Simulation summary

Calculations on a free-standing (111) film of 5 cation layers cut from polar orthorhombic (Pca21) HfO2 (polar axis c, with 1 NH3 taken up on each face per 45 Å² cell) with r2SCAN+rVV10 (remark: the same calculation in HSE06 missed its lab check; sensitive to the arrangement of H; the k-mesh can miss a band edge) yield an IP (bulk VBM, P⁺ surface) of 5.08 eV and a bulk-referenced ionization potential of the negatively polarized surface of 7.06 eV.
Calculations on a slab model of the antipolar orthorhombic Pbca ZrO2 (010) surface (free-standing, 6 cation layers) (planes indexed in a 10.1 Å × 5.3 Å × 5.1 Å cell, no surface passivation, after in-plane cell relaxation, using pre-relaxation areas) with r2SCAN+rVV10 (remark: the same calculation in HSE06 missed its lab check; the k-mesh can miss a band edge) yield an E_vac − E_VBM(bulk) averaged over both surfaces of 8.95 eV.
With one-shot HSE06 on r2SCAN+rVV10 orbitals and geometries, we obtain for a slab model of the tetragonal Hf0.5Zr0.5O2 (001) surface (P42/nmc, free-standing, 2 cation layers) (hkl for a 3.6 × 3.6 × 5.2 Å cell, Hf/Zr planes alternating, 2 × (O → 2 F) per face per 26 Å²) (remark: not checked against measurements; the film left that phase as it relaxed, and what it became depends on the search; the k-mesh can miss a band edge) an average ionization potential of the two surfaces of 8.85 eV, an average electron affinity (EA) of the top and bottom surfaces of 2.70 eV and a calculated bandgap (counting any surface states) of 6.2 eV.